{"formula": "Bi2MnTe4", "sg": "R-3m, #166", "case": "neutral vacancy on the Mn sublattice, biaxially strained by +3% in the (0001) plane, supercell of 28 atoms, pure-element chemical potentials", "xc": "DFT-LDA", "remark": "doubtful: it includes the strain energy of another functional's geometry", "formation enthalpy [eV]": 0.21}
{"formula": "Ga4As3P", "sg": "P-43m, #215", "case": "neutral vacancy on the P sublattice, vs. pure elements, 32 atoms/cell", "xc": "DFT (PBE)", "formation enthalpy [eV]": 3.33}
{"formula": "MnLiAs", "sg": "P4/nmm, #129", "case": "neutral vacancy on the Mn sublattice, vs. pure elements, 24 atoms/cell", "xc": "DFT (r2SCAN)", "remark": "doubtful: it includes the strain energy of another functional's geometry", "formation enthalpy [eV]": 2.17}
{"formula": "GeSi5N8", "sg": "Pm, #6", "case": "neutral Ge on the Si site (site 4 of 5), vs. pure elements, 28 atoms/cell", "xc": "PET-OMat-S (machine-learned potential)", "formation enthalpy [eV]": 2.50}
{"formula": "Sb2SeTe2", "sg": "P1, #1", "case": "neutral Te on the Sb site (site 1 of 4), vs. pure elements, 30 atoms/cell", "xc": "MACE-MPA-0+D3(BJ) (machine-learned potential)", "formation enthalpy [eV]": 0.71}
{"formula": "ScAg2Al", "sg": "Fm-3m", "case": "neutral Sc vacancy, 32-atom cell, from the pure elements", "xc": "DFT (PBEsol)", "formation enthalpy [eV]": 1.69}
{"formula": "Al4ZnCdO8", "sg": "F-43m, #216", "case": "neutral vacancy on the O sublattice (next to 3 Al and 1 Cd), vs. pure elements, 28 atoms/cell", "xc": "PBE+D3(BJ)", "remark": "doubtful: it includes the strain energy of another functional's geometry", "formation enthalpy [eV]": 4.45}
{"formula": "ZrNCl", "sg": "R-3m", "case": "neutral Zr vacancy, 24-atom cell, from the pure elements", "xc": "DFT-LDA", "remark": "doubtful: it includes the strain energy of another functional's geometry", "formation enthalpy [eV]": 12.90}
{"formula": "MoSeTe", "sg": "P-6m2", "case": "neutral Mo-on-Te antisite, 24-atom cell, from the pure elements", "xc": "rev-vdW-DF2", "formation enthalpy [eV]": 3.86}
{"formula": "Mo2S3Se", "sg": "P3m1, #156", "case": "neutral F at an interstitial site, vs. pure elements, 24 atoms/cell", "xc": "PET-MAD-S 1.6+D3(BJ) (machine-learned potential)", "formation enthalpy [eV]": -1.17}
{"formula": "ScGaN2", "sg": "R-3m", "case": "neutral Sc vacancy, 28-atom cell, from the pure elements", "xc": "SCAN", "remark": "doubtful: it includes the strain energy of another functional's geometry", "formation enthalpy [eV]": 9.13}
{"formula": "MoSSe", "sg": "P-6m2, #187", "case": "neutral vacancy on the S sublattice, vs. pure elements, 24 atoms/cell", "xc": "PBE+D2", "remark": "doubtful: it includes the strain energy of another functional's geometry", "formation enthalpy [eV]": 3.31}
{"formula": "NbTaCN", "sg": "R3m, #160", "case": "neutral vacancy on the C sublattice, vs. pure elements, 28 atoms/cell", "xc": "PET-OMAD-S (machine-learned potential)", "formation enthalpy [eV]": 0.84}
{"formula": "α-BiB3O6", "sg": "C2, #5", "case": "neutral F at an interstitial site, vs. pure elements, 30 atoms/cell", "xc": "DFT (r2SCAN)", "remark": "doubtful: it includes the strain energy of another functional's geometry", "formation enthalpy [eV]": -0.69}
{"formula": "W3S4Se2", "sg": "Cm", "case": "neutral S vacancy (site 3 of 4), 27-atom cell, from the pure elements", "xc": "DFT-LDA", "remark": "doubtful: it includes the strain energy of another functional's geometry", "formation enthalpy [eV]": 3.74}
{"formula": "Co6MoTa", "sg": "P4/mmm, #123", "case": "neutral vacancy on the Mo sublattice, vs. pure elements, 32 atoms/cell", "xc": "DFT (PBE)", "formation enthalpy [eV]": 2.94}
{"formula": "Cs2AgCrCl6", "sg": "P-3m1", "case": "neutral Cl vacancy, 30-atom cell, from the pure elements", "xc": "PET-OMat-S (machine-learned potential)", "formation enthalpy [eV]": 2.29}
{"formula": "W3TaS8", "sg": "Pmm2, #25", "case": "neutral vacancy on the W sublattice (site 2 of 3), vs. pure elements, 24 atoms/cell", "xc": "PET-MAD-S 1.6 (machine-learned potential)", "remark": "doubtful: it includes the strain energy of another functional's geometry", "formation enthalpy [eV]": 5.59}
{"formula": "GaBBi2", "sg": "P3m1, #156", "case": "neutral vacancy on the B sublattice, vs. pure elements, 36 atoms/cell", "xc": "DFT (PBEsol)", "remark": "doubtful: it includes the strain energy of another functional's geometry", "formation enthalpy [eV]": -2.33}
{"formula": "β-SiC", "case": "neutral C on the Si site, C-rich limit, 54-atom supercell", "xc": "DFT (PBEsol)", "formation enthalpy [eV]": 3.13}
{"formula": "Ge2Si", "sg": "Pm", "case": "neutral Si vacancy (site 1 of 4), 24-atom cell, Si-rich", "xc": "MS2", "remark": "doubtful: it includes the strain energy of another functional's geometry", "formation enthalpy [eV]": 2.96}
{"formula": "Ta2LiKO6", "sg": "Pmm2, #25", "case": "neutral H at an interstitial site, vs. pure elements, 30 atoms/cell", "xc": "DFT (PBE)", "remark": "doubtful: it includes the strain energy of another functional's geometry", "formation enthalpy [eV]": 0.84}
{"formula": "PtPdGe", "sg": "P1, #1", "case": "neutral vacancy on the Pt sublattice (site 2 of 3), vs. pure elements, 27 atoms/cell", "xc": "DFT (PBE)", "formation enthalpy [eV]": 0.41}
{"formula": "MgZnO2", "sg": "R3m", "case": "neutral O interstitial, 28-atom cell, from the pure elements", "xc": "DFT (PBEsol)", "formation enthalpy [eV]": 1.42}
{"formula": "CoFeMnSi", "sg": "F-43m, #216", "case": "neutral Co on the Si site, vs. pure elements, 32 atoms/cell", "xc": "DFT (PBEsol)", "remark": "doubtful: it includes the strain energy of another functional's geometry", "formation enthalpy [eV]": 2.01}
{"formula": "TaNb2N3", "sg": "P-6m2", "case": "neutral Nb-on-Ta antisite, 24-atom cell, from the pure elements", "xc": "PET-OMAD-S (machine-learned potential)", "formation enthalpy [eV]": 0.00}
{"formula": "α-quartz SiO2", "sg": "P3_221, #154", "case": "neutral native O interstitial, O-rich limit, 27-atom supercell", "xc": "RPBE", "remark": "doubtful: it includes the strain energy of another functional's geometry", "formation enthalpy [eV]": 2.54}
{"formula": "Ga3AlN2P2", "sg": "P3m1, #156", "case": "neutral vacancy on the P sublattice (next to 3 Al and 1 Ga), biaxially strained by +2.4% in the (0001) plane, supercell of 32 atoms, pure-element chemical potentials", "xc": "DFT (PBE)", "remark": "doubtful: it includes the strain energy of another functional's geometry", "formation enthalpy [eV]": 2.44}
{"formula": "Rh2MnO4", "sg": "Fd-3m, #227", "case": "neutral vacancy on the Mn sublattice, vs. pure elements, 28 atoms/cell", "xc": "DFT (r2SCAN)", "formation enthalpy [eV]": 4.02}
{"formula": "AlGa2As3", "sg": "P3m1, #156", "case": "neutral Li at an interstitial site, vs. pure elements, 36 atoms/cell", "xc": "DFT (PBEsol)", "remark": "doubtful: it includes the strain energy of another functional's geometry", "formation enthalpy [eV]": -0.10}
{"formula": "ZnMg4O5", "sg": "R-3m, #166", "case": "neutral vacancy on the Zn sublattice, vs. pure elements, 40 atoms/cell", "xc": "SevenNet-0 (machine-learned potential)", "formation enthalpy [eV]": 4.42}
{"formula": "L12 Zn3Mn", "case": "neutral vacancy on the Mn sublattice, Mn-rich limit, 32-atom supercell", "xc": "DFT (PBE)", "remark": "not the ground state", "formation enthalpy [eV]": 0.64}